Calculated properties

HSE predicts that K₃SbO₄ [P4̄3n] (on the lattice of Ag3SbO4) has a theoretical E_g (direct) of 5.088 eV.
HLE17 predicts that Sr₃ZnBi₂O₉ [P3̄m1] has a density of electronic states g(E) within roughly 0.4 eV on either side of the Fermi level of 0.406 states/eV per atom.
r²SCAN predicts that Co₃RuAg₆Cu₆ [Pm] (+1% uniaxial strain along [100]) has a density of electronic states g(E) within roughly 0.4 eV on either side of the Fermi level of 0.484 states/eV per atom, a spin polarization ratio near the Fermi energy of -29.82 %, a maximum spin magnetic moment on a single atom of 2.059 Bohr magnetons, an E_strained − E_unstrained of 0.483 meV per atom and an applied uniaxial stress (σ > 0 for tension) of 1.318 GPa.
MACE-MPA-0 (machine-learned potential) predicts that Ni₃Pd₃InSn [Pm] (-1% biaxial strain in the (010) plane) has a V/N of 14.7 Å^3/atom.
LDA predicts that TiSiC₂ [P6₃mc] (remark: doubtful) has a reciprocal of the direction-averaged inverse hole effective mass of 1.540 m₀.
r²SCAN predicts that IrGa2O6 [Pnnm] (-1% uniaxial strain along [100]) has a V/N of 10.7 Å^3/atom.
rev-vdW-DF2 gives ordered TaSe₀.₂₅S₂.₇₅ [Pm] (-1% biaxial strain in the (010) plane) (remark: doubtful: the gap is so narrow that the bands may be crossed or inverted) a theoretical E_g (direct) of 0.215 eV.
GGA-PBEsol gives Cs₂LiBiCl₆ [Fm3̄m] a V/N of 28.9 Å^3/atom.